First-principles data

Task: estimate the r2SCAN meta-GGA result for the 119Sn nuclear gamma resonance (NGR) spectrum of orthorhombic La<sub>2</sub>PtSn<sub>3</sub> intermetallic in Pmm2, no. 25.
Answer: mean IS (vs. CaSnO<sub>3</sub> or SnO<sub>2</sub>) 1.84 mm/s

Q: What does r2SCAN meta-GGA give for the 119Sn nuclear gamma resonance (NGR) spectrum of rhombohedral PdAu<sub>2</sub>Sn<sub>4</sub> intermetallic in R-3m, no. 166?
A: The mean IS (vs. CaSnO<sub>3</sub> or SnO<sub>2</sub>) is 2.35 mm/s.

Q: What does r2SCAN meta-GGA give for the 119Sn nuclear gamma resonance (NGR) spectrum of tetragonal La<sub>2</sub>Cu<sub>4</sub>AuSn<sub>3</sub> intermetallic in P-4m2, no. 115?
A: The mean IS (vs. CaSnO<sub>3</sub> or SnO<sub>2</sub>) is 1.75 mm/s.

Q: What does r2SCAN meta-GGA give for the 119Sn Mössbauer spectrum of IrSn3Ge in C2/m?
A: The mean IS (vs. CaSnO<sub>3</sub> or SnO<sub>2</sub>) is 2.29 mm/s.